Task: estimate the RPBE on r²SCAN geometries result for In on Zr's site in amorphous ZrB2 (mean over sites) (remark: not checked against measurements; a learned potential made the glass; sites were chosen for an easy hop of the host's atom).
Answer: energy gained on bringing a Zr vacancy from far away to a neighbouring site 0.30 eV

Task: estimate the rev-vdW-DF2 result for Ir adatom on Si-terminated IrSi(011) (axes b < a < c) at an P precoverage of 10.2 nm⁻² (1.57 nm² surface supercell) (remark: the surface itself rearranges; the layer rearranges into a higher form than its reference, and a lower one may exist; an adsorbed state may be short-lived).
Answer: shortest Ir–P bond length between adsorbate and surface 2.35 Å, shortest Ir–Si bond length between adsorbate and surface 2.46 Å and shortest Ir(adsorbate)–Ir(surface) bond length 2.77 Å

Task: estimate the LAK on r²SCAN geometries result for P-4m2 GaAlAs2 with 3.4×10²⁰ Mg atoms/cm³ occupying 3.12% of the Ga positions (atomically ordered alloy, neutral dopants on a regular lattice, r2SCAN cell of the dopant-free crystal, SOC off) (remark: not checked against measurements).
Answer: dopant-induced VB edge shift (host-core reference) 0.041 eV, spectral weight retained by the valence band edge 96 %, Mg contribution to the valence band maximum 0.4 %, doping-induced conduction band edge shift (aligned at the host cores) 0.043 eV, CBM spectral weight 94 % and Mg character of the CBM 0.1 %

Task: estimate the r2SCAN result for tantalum diffusing by the vacancy mechanism in Os in P63/mmc (occupying the Os lattice site, associated with a missing Os atom) (remark: this method missed its lab check on differences between solutes).
Answer: activation energy of diffusion with equilibrium vacancies 6.32 eV and Q at fixed vacancy concentration 3.05 eV

Task: estimate the DD-PBE0 on HSE06 geometries result for a magnesium–tantalum defect pair (Mg_Hf–Ta_Hf) in o-HfO2 in Pca21 (q = 0, S = 1/2, approximately C1 symmetry) (remark: this charge is never the stable one; the electron may be partly the host's own).
Answer: net spin magnetization summed over all Hf sites -0.03 electrons, net spin magnetization summed over all Mg sites 0.00 electrons, net spin magnetization summed over all O sites 1.03 electrons and net spin magnetization summed over all Ta sites 0.00 electrons

Q: What does G0W0@ωB97X-D3(BJ)//ωB97X-D3(BJ) give for gaseous FeCp(NH2) (name: amido(cyclopentadienyl)iron) (remark: not checked against measurements)?
A: The binding energy of occupied level 25 counted down from the HOMO, degenerate levels counted once is 18.0 eV, the binding energy of occupied level 26 counted down from the HOMO, degenerate levels counted once is 22.5 eV, the binding energy of occupied level 27 counted down from the HOMO, degenerate levels counted once is 25.1 eV and the binding energy of occupied level 28 counted down from the HOMO, degenerate levels counted once is 27.0 eV.

Q: What does rev-vdW-DF2 give for the band of the C-H stretch of CH bonded to two C and Ru (the higher in wavenumber of 2 such; 5 modes per cell) at the reacting site after the step RuCp2 → Ru(C5H5)* + C5H5* on clean Ru(0001) surface (1.0 nm² supercell) (remark: not checked against measurements; the product may have lower forms)?
A: The I_IR per cell (E ⊥ surface) is 1.6 km/mol.

Q: What does harmonic transition-state theory on optB88-vdW//rev-vdW-DF2 give for the surface reaction SiCl* + H* → HCl* + Si* on the Rh(100) surface (remark: the same calculation in rev-vdW-DF2 missed its lab check on barriers; the path's real top is probably higher; probably too high; only an estimate, as no saddle converged; a reactant or product has no intact minimum)?
A: The common logarithm of the rate constant of the forward reaction in s⁻¹ per site, at 200 °C and unit coverages is -4.8, the common logarithm of the rate constant of the forward reaction in s⁻¹ per site, at 300 °C and unit coverages is -1.4 and the common logarithm of the rate constant of the forward reaction in s⁻¹ per site, at 400 °C and unit coverages is 1.0.

Q: What does PBEsol on r²SCAN geometries give for iron diffusing by the vacancy mechanism in VN in P-6m2 (occupying the V lattice site, associated with a missing V atom) (remark: not checked against measurements)?
A: The solute–vacancy binding energy (positive = attractive) is 0.02 eV.

Q: What does HSE06 give for a hafnium–zirconium defect pair (Hf_Al–Zr_Al) in sapphire (Al2O3) (charge -1, spin 1/2, about C1 symmetry, nucleus: Zr with 6 O at 2.08 to 2.23 Å, part of the defect and with the most spin) (remark: hardly checked against measurements for such a metal; much of the isotropic part may be the PAW potential's error; the isotropic part is numerically unsure by about 3 MHz; the orbital term is left out, and may be large; the isotropic part lacks core polarization)?
A: The ⁹¹Zr Fermi contact term A_iso is 27.6 MHz.

Task: estimate the HSE06 result for substitutional zirconium on the gallium site (Zr_Ga) in GaAs (charge 0, spin 1/2, about D2 symmetry, nucleus: As with 3 Ga at 2.44 to 2.45 Å and 1 Zr at 2.61 Å, 2.61 Å from the atom with the most spin, mean of 4 alike).
Answer: ⁷⁵As NQCC -109 MHz, η 0.02, local spin population from Voronoi analysis 0.017 electrons, site-projected net spin of s character (PAW sphere) -0.002 electrons, p-orbital spin population in the atom's PAW sphere -0.014 electrons and d-projected spin magnetization within the atom's PAW sphere 0.005 electrons

Task: estimate the LDA result for anatase-type TiO2 with 4 substitutional P and 1 vacancy, all on the Ti sublattice, per 16-formula-unit cell (lowest-energy configuration in the search, zero-stress geometry, symmetry P1, a ≤ b along the parent anatase axes, single-domain crystal at constant strain, 0 K) (remark: the same calculation in r2SCAN+rVV10 missed its lab check).
Answer: effective k value along a over ±1 MV/cm 26.8, field-induced polarization along a at 1 MV/cm (stiffer sense) 2.26 μC/cm², volumetric energy density on charging to 1 MV cm⁻¹ in the dielectrically stiffer sense along a 1.12 J/cm³, induced polarization along the a axis at 1 MV/cm for the softer field polarity 2.30 μC/cm² and stored energy density at 1 MV/cm along a (softer field polarity) 1.14 J/cm³

Q: What does r2SCAN give for a fluorine–manganese defect pair (F_N–Mn_Ga) in GaN (M_tot = 4 μ_B at q = +2, M_tot = 5 μ_B at q = +1) (remark: from an extrapolated curve; such barriers missed their lab check, and real ones can be far lower)?
A: The classical activation energy for electron capture at charge +2, from the CC diagram is 0.47 eV.

Q: What does r2SCAN give for rock salt AlN with Ga on 16.7% of the cation sites and Lu on 16.7% of the cation sites (stress-free, one quasi-random Al32Ga8Lu8N48 cell) (remark: not checked against measurements)?
A: The lattice constant a is 4.222 Å.

Task: estimate the HSE06 on r²SCAN geometries result for α-Ga2O3 (R-3c) with Si on 6.25% of the Ga sites (2.6×10²¹ cm⁻³) (periodic array of neutral dopants, at the undoped r2SCAN lattice, no spin-orbit coupling) (remark: not checked against measurements).
Answer: Fermi level relative to the conduction band minimum in the rigid-band model of the undoped host with the same number of electrons 1.841 eV and Fermi-level density of states N(E_F) for the same number of electrons in rigid host bands 2.9e+21 per eV per cm³

Task: estimate the r2SCAN result for an O vacancy holding one H in amorphous In-Ti oxide (In:Ti = 5:1) (charge +1, with H bonded to In at 1.86 Å, and 2.65 Å from the nearest O) (remark: a learned potential made the glass; this method's wavenumbers just missed their lab check).
Answer: highest harmonic wavenumber of H 1350 cm^-1 and q_Bader(H) -0.49 e

Task: estimate the harmonic transition-state theory on rev-vdW-DF2 result for SiH3Cl(ads) → SiH2Cl(ads) + H(ads) on C54 TiSi2(111) (Si termination, C6H6 precoverage 1.7 nm⁻²) (1.82 nm² surface supercell) (remark: this method missed its lab check on clean surfaces' barriers).
Answer: log10 of the reverse rate constant in s⁻¹ at 300 °C, per site at unit coverages 8.3 and log10(s_r) at 300 °C, with s_r the reactive sticking coefficient without blocking by the layer 0.0

Task: estimate the r²SCAN+rVV10 result for the reaction Mg(OiPr)2* → Mg vacancy + Mg(OiPr)2(g) at a top Mg atom (originally bonded to 5 F) on MgF2(110) (1.58 nm² cell) (remark: not checked against measurements; a state may be metastable).
Answer: etch product desorption energy 5.97 eV

Task: estimate the one-shot HSE06 on r²SCAN+rVV10 orbitals and geometries result for a free-standing HfO2 slab (parent phase: monoclinic P21/c, orientation: (111), cation layers: 6) (bare surfaces, 1 Si at Hf sites per 49 Å² cell, dopants in the cation layer just below the surface) (remark: not checked against measurements).
Answer: E_sol (α-cristobalite in, m-HfO2 out) 1.646 eV per Si

Task: estimate the r²SCAN+rVV10//rev-vdW-DF2 result for the reaction SiH3CH3* → CH3* + SiH3* on Si-terminated MnP-type RhSi(011) (axes b < a < c) precovered with 10.1 F per nm² (1.58 nm² cell) (remark: the same calculation in rev-vdW-DF2 missed its lab check on clean surfaces' barriers; the layer has a lower arrangement that the search missed; the saddle has no imaginary mode on a rigid slab; the surface itself rearranges; counts from the reactant's rearranged layer; the top may be too high, as its layer is in a higher form than the reactant's; may include a further rebuilding of the surface; it binds differently on the clean surface).
Answer: transition-state energy relative to that on the clean surface, both referenced to the gas phase -0.48 eV

Q: What does HSE06 on r²SCAN geometries give for an In atom (bonded to 6 O; 2.73 Å from the defect) at an O vacancy holding one H (charge -1; as H on metal; the missing O was bonded to 3 In and 1 Ga; nearest metals Ga at 1.7 Å, In at 2.0 Å, In at 2.4 Å, In at 2.7 Å and In at 2.9 Å) in a-In-Ga-O (cation ratio In:Ga = 1:1) (remark: such values missed their lab check, which had only other elements; a learned potential made the glass; the structure isn't a minimum in HSE06; it may ionize in a larger cell; metals trap two of the electrons, and in HSE06 such forms are almost never as stable as charge +1)?
A: The QCC C_Q for In-115 is -206 MHz.

Q: What does transition-state theory on PBEsol give for a single Nb adatom at a triangular-microfacet step edge (B step) on the (111) face of Pd (remark: the same calculation in r2SCAN+rVV10 missed its lab check on barriers; the adatom is metastable, as it's lower once it enters or rearranges the surface; the program warned about an electronic state)?
A: The k_hop,down per path (T = 25 °C) is 2.9e-12 s⁻¹, the k_hop,down per path (T = 100 °C) is 2e-07 s⁻¹, the k_hop,down per path (T = 250 °C) is 0.064 s⁻¹ and the k_hop,down per path (T = 400 °C) is 72 s⁻¹.

Task: estimate the HSE06 on r²SCAN geometries result for cleavage on the (210) plane of MgO in Fm-3m (with a stepped cut in a cell of 4.20 × 9.38 Å) (remark: not checked against measurements).
Answer: ideal work of separation to form two relaxed surfaces in the most favorable configuration found with r2SCAN 2.96 J m-2

Task: estimate the ωB97M-V//ωB97X-D3(BJ) result for the gas-phase dissociative ionization e⁻ + Hf(NH2)2(NMe2)2 → Hf(NH2)2(NMe2) + NMe2⁺ (rearranged) + 2 e⁻ (remark: not checked against measurements).
Answer: reaction threshold energy from thermochemistry at 0 K 9.84 eV

Q: What does r2SCAN give for an In atom (neighbours O at 2.16, 2.16, 2.19, 2.24, 2.32 and 2.50 Å; nearest metal Zn at 2.99 Å) in amorphous oxide with a metal composition of In:Ga:Zn = 1:2:1 (pristine structure from quench run 7) (remark: not checked against measurements; a learned potential made the glass)?
A: The In 1s binding energy shift without final-state effects, relative to the In average in the defect-free film is 0.69 eV.

Q: What does RPBE on r²SCAN geometries give for Cd migration by the vacancy mechanism in HfC in Fm-3m (on Hf's site, paired with a vacancy of Hf) (remark: not checked against measurements; a lower resting form isn't counted; a lower path may be missing; activation energies built on it missed their lab check)?
A: The 3D migration barrier is 3.96 eV and the energy of the highest solute–vacancy exchange transition state above the lowest-energy solute–vacancy pair is 3.31 eV.

Q: What does PBEsol on HSE06 geometries give for an oxygen–sulfur defect pair (O_P–S_P) in InP (charge +1, spin 1/2, about Cs symmetry, nucleus: In with 4 P at 2.55 to 2.58 Å, 4.39 Å from the atom with the most spin, mean of 2 alike) (remark: this charge is never the stable one; the isotropic part lacks core polarization)?
A: The isotropic part of the ¹¹⁵In hyperfine interaction is 99.6 MHz and the ¹¹⁵In anisotropic HF coupling A_aniso (A∥ = A_iso + 2A_aniso) is 3.94 MHz.

Task: estimate the r2SCAN result for an O atom (bonded to 2 In and 1 Ga; to 1 In and 2 Ga without the defect; 2.80 Å from the defect) at an O vacancy holding one H (charge +1; as H on metal; the missing O was bonded to 1 In and 2 Ga; nearest metals Ga at 1.6 Å, In at 2.3 Å, Ga at 2.7 Å, Ga at 2.9 Å and Ga at 3.2 Å) in a-In-Ga-O (cation ratio In:Ga = 1:5) (remark: not checked against measurements; a learned potential made the glass; includes a lasting rearrangement of the glass; without the cell's charged background, about 0.2 eV higher per unit of positive charge; with the core hole its sign may differ).
Answer: O 1s binding energy shift without final-state effects, relative to the O average in the defect-free film 0.23 eV and defect-induced initial-state shift in the O 1s binding energy of the same atom 0.69 eV

Task: estimate the r²SCAN+rVV10 result for ZrCl4 adsorbed on zb-ZnS(110) with one H2S per top-layer Zn, 1/3 dissociated into SH and H (coverage 0.82 per nm², reacted: its Zr on 2 S, 1 of its Cl on 1 Zn, H2S came loose from the slab, and in the surface 1 S-Zn and 1 S-H bonds opened and 1 S-H bond formed) (remark: not checked against measurements; other products may be lower).
Answer: reactive adsorption energy relative to the gas-phase molecule (negative = exothermic) -1.19 eV

Task: estimate the PBEsol on rescaled r²SCAN geometries result for He bound to the Si vacancy in CoSi2 in Fm-3m (He coordinated by 7 Si and 6 Co) (remark: not checked against measurements; a site further from the vacancy may bind it more).
Answer: binding energy of interstitial helium to the vacancy excluding ZPE (positive for attraction) -0.02 eV and vacancy trap binding energy for the helium interstitial (attraction positive, r2SCAN ZPVE included) -0.02 eV

Q: What does LC-ωPBE-D3(BJ)/SMD//B3LYP-D4 give for the reaction of H3O⁺(aq) with the low-k SiOCH model cluster Si(OH)3-CH3 that hydrolyzes the Si–C bond (2 extra explicit H2O, [etchant] = 1 M, dissociative mechanism) (remark: this method missed its lab check; in ωB97M-V/SMD it lies below a neighboring minimum, so is no barrier from that side; probably too high, as the hydronium must stay beside the bond)?
A: The Gibbs free energy change from the isolated reactants to the second transition state (hydrogen transfer) at 25 °C is 141.4 kJ mol⁻¹.

Task: estimate the r²SCAN+rVV10 result for the 8-formula-unit BaTiO3 perovskite supercell with 1 Si substituted for Ti (zero stress, space group Cm) (remark: not checked against measurements; functionals give different forms of the perovskite cell).
Answer: normalised weight w_O at the conduction band edge 0.09